Computed values

An ultrathin sheet of CdI2-type hafnium diselenide (4-layer) was studied in PBE+D3(BJ), where its average nearest-neighbor distance equals 2.668 Å, its thickness d from the bottommost to the topmost atom equals 21.41 Å and its average interlayer distance d equals 6.081 Å.

Within HSE06@PBE, the (010) surface of diaspore (HAlO2) in Pnma (4.3 Å film) is found to have an electron affinity of 4.13 eV.

Within PBE+D3(BJ), Cs2BrCl in Fm-3m (remark: doubtful) is found to have a harmonic mean of the directional hole effective masses of 1.302 m_0.

rhombohedral molybdenum disulfide was studied in non-SCC DFTB+LJ (tight binding), where its electron band mass equals 0.90 m_0. In the lab, MoS2 (P63/mmc) shows an electron mass of 0.85 m_e (approximate, electron-doped surface layer, density of order 1e13 cm-2, ARPES).

A neutral C vacancy defect in C1 N2 Ti3 in P-3m1, #164 (24-atom supercell) was studied in LDA, where its density of states within about 0.4 eV of the Fermi energy equals 0.384 states/eV per atom.

S substituting for Se (site 1 of 2) in alpha-AuSe in C2/m (1 in 12) was studied in LDA (remark: doubtful: it includes the strain energy of another functional's geometry), where its substitution energy equals -0.40 eV.

Within PBE, 2H-tungsten ditelluride (remark: doubtful: it includes the strain energy of another functional's geometry) is found to have a ΔH_f of 0.02 eV per atom. Experiment gives WTe2 (Pmn21) a formation enthalpy of -38 kJ/mol, or -0.131 eV/atom (single crystal, 298.15 K, fluorine combustion calorimetry).

Within PBE, the (100) surface plane of CoNi2Si6 (cobalt nickel silicide) in Immm, #71 (3.8 Å slab) (remark: doubtful) is found to have a density of states within about 0.2 eV of the Fermi energy of 0.346 states/eV per atom.

An ultrathin sheet of hafnium oxide in P-3m1, #164 (3-layer) was studied in HSE06@PBE, where its theoretical direct band gap equals 6.685 eV. As measured, bulk HfO2 (phase not stated) has a smallest direct gap of 5.9 eV.

Within PBEsol, the (0001) surface plane of hexagonal close-packed lutetium (16.1 Å slab) is found to have an average nearest-neighbor distance of 3.317 Å, a separation of the film's two opposite outermost atomic planes of 13.32 Å and a shortest interatomic distance of 3.305 Å.

The (100) surface plane of As2 Ga2 In1 P1 in Imm2, #44 (8.1 Å slab) was studied in WC, where its electron affinity equals 3.98 eV.

D03 Fe3Ni was studied in PET-OMat-S (machine-learned potential), where its volume equals 11.5 A^3/atom.

Hf8C5 (hafnium carbide) in R-3m, #166 was studied in PBE, where its density of states within about 0.4 eV of the Fermi energy equals 0.394 states/eV per atom.

Within revPBE, the (11-20) surface plane of C1 Ge3 in P-6m2, #187 (3.6 Å slab) (remark: doubtful: it includes the strain energy of another functional's geometry) is found to have an E_surf of 0.11 J m⁻².

The (11-20) surface plane of LiNbO3-type lithium tantalate (5.2 Å slab) was studied in PBEsol, where its E_vac − E_VBM equals 6.31 eV.

The (11-20) surface plane of Ni-Fe compound NiFe in P-6m2, #187 (6.2 Å slab) was studied in PBE, where its density of states within about 0.2 eV of the Fermi energy equals 0.997 states/eV per atom and its maximum spin magnetic moment on a single atom equals 3.108 μ_B.